{"formula": "non-crystalline SiO2 with 4.1 surface OH groups per square nanometer", "case": "reaction O-H* + Hf(NO3)4 → O-Hf(NO3)3* + HNO3 at a full inhibitor layer of bis(dimethylamino)dimethylsilane (bound by SiMe2(NMe2)2 + H* → SiC4H12N* + C2H7N; 2.1 per nm²), less one molecule per cell,, 1.45 nm² supercell, gas pressure 10 Pa", "xc": "transition-state theory on HSE06-D3(BJ)//r2SCAN+rVV10", "remark": "not checked against measurements; one patch of a glass that a learned potential made; the reference layer relaxed to a lower form; the slab has a lower form; with estimated vibrations", "common logarithm of the net per-site reaction rate in s⁻¹ at 150 °C, competition from other reactions ignored": 2.7, "common logarithm of the net per-site reaction rate in s⁻¹ at 250 °C, competition from other reactions ignored": 1.7, "common logarithm of the net per-site reaction rate in s⁻¹ at 350 °C, competition from other reactions ignored": 1.0}
{"formula": "RuCp adsorbed on Al-terminated RuAl(100)", "xc": "rev-vdW-DF2", "sum of net atomic Bader charges over the adsorbate [e]": -1.83, "work function change upon adsorption at one adsorbate per 1.07 nm² [eV]": 0.21, "highest-frequency harmonic mode of the adsorbate [cm^-1]": 3152}
{"formula": "In-Ga-Zn oxide (amorphous, 3:1:1 metal atomic ratio)", "case": "In atom (bonded to 5 O; to 6 O without the defect; 2.84 Å from the defect) at interstitial H (charge -1; as a hydroxyl; nearest metals Zn at 2.5 Å, Ga at 2.5 Å, Zn at 2.5 Å, In at 2.6 Å and In at 2.8 Å)", "xc": "r2SCAN", "remark": "such values missed their lab check, which had only other elements; a learned potential made the glass; it may ionize in a larger cell; metals trap two of the electrons, and in HSE06 such forms are almost never as stable as charge +1; includes a lasting rearrangement of the glass", "quadrupole coupling constant C_Q of ¹¹⁵In [MHz]": 209, "electric-field-gradient (EFG) asymmetry η": 0.57}
{"formula": "Hf on Zn's site with added H near the interface of amorphous Al2O3 on amorphous InGaZn4O7", "case": "2.3 Å into the amorphous InGaZn4O7 from interface 1", "xc": "r2SCAN", "remark": "one site in one model; shallow levels aren't counted", "most stable charge state over the full EF range of the a-InGaZn4O7 bandgap [e]": 3}
{"formula": "silylation channel of the gas-phase Nb(CH3O)5 + Si2H6 reaction leading to Nb(CH3O)4(SiH3) + SiH3OCH3", "xc": "ωB97X-D3(BJ)", "activation entropy at 298 K and 1 bar relative to the separated reactants on the singlet surface [J/(mol K)]": -193.2, "ΔZPE‡ (singlet, relative to separated reactants) [kJ/mol]": 8.6}
{"formula": "Mo3Si", "sg": "Pm-3n", "case": "interstitial F, most stable site, F taken from HF with release of H2", "xc": "PBEsol on rescaled r2SCAN geometries", "remark": "not checked against measurements", "energy of solution ΔE_sol (ZPE not included) [eV]": 4.94, "dissolution energy with r2SCAN zero-point correction [eV]": 4.90}
{"formula": "dissociation of gaseous Mn(CO)2 into Mn(CO) and CO", "xc": "PBE0-D3(BJ)//ωB97X-D3(BJ)", "remark": "not checked against measurements; a ligand is only loosely held, with no true bond", "D_0 [eV]": 1.09}
{"formula": "bare Ir(111) facet", "case": "reaction H2 → H* + H* (dissociative adsorption), 1.02 nm² simulation cell", "xc": "r2SCAN+rVV10", "remark": "not checked against measurements", "E_ads of the unreacted molecule (negative = bound) [eV]": -0.05, "reaction energy from separated reactants to product [eV]": -0.95, "energy of reaction from isolated reactants to product, at the best site identified [eV]": -1.07}
{"formula": "Al(CH3CH(CH2)CH3)2(acac)(ads) on RhAl(110) (Al/Rh termination)", "case": "acac: acetylacetonate", "xc": "r2SCAN+rVV10//rev-vdW-DF2", "remark": "the same calculation in rev-vdW-DF2 missed its lab check", "adsorbate binding energy (negative = attractive) [eV]": -2.13, "reaction energy to form it from solid aluminum and gaseous CH4, H2O and H2 [eV]": 7.64}
{"formula": "amorphous In-Ga-Zn oxide (In:Ga:Zn = 1:1:2)", "case": "Ga atom (bonded to 4 O; 3.27 Å from the defect) at interstitial H (charge -1; as H on metal; nearest metals Zn at 1.7 Å, In at 1.9 Å, Zn at 3.2 Å, Ga at 3.3 Å and Ga at 3.3 Å)", "xc": "HSE06 on r2SCAN geometries", "remark": "such values missed their lab check; a learned potential made the glass; usually not the lowest form at this charge", "⁷¹Ga quadrupolar coupling constant C_Q [MHz]": -8.3}
{"formula": "non-crystalline HfO2 with 6.7 surface OH groups per square nanometer", "case": "reaction GaMe3 → GaMe2* + Me* (GaMe3 = trimethylgallium), 1.19 nm² supercell, gas pressure 10 Pa", "xc": "transition-state theory on optB88-vdW//r2SCAN+rVV10", "remark": "r2SCAN+rVV10 missed its lab check on sticking probabilities; one patch of a glass that a learned potential made; with estimated vibrations", "log10 of the first-order rate constant for reaction of the adsorbed species, in s⁻¹, at 250 °C": 5.6}
{"formula": "gaseous GeCl3(NHtBu)", "case": "name: (tert-butylamino)trichlorogermane", "xc": "ωB97X-D3(BJ)", "Ge Hirshfeld charge [e]": 0.45, "Hirshfeld charge per Cl atom [e]": -0.14, "Hirshfeld charge on the tert-butylamido ligand [e]": -0.05}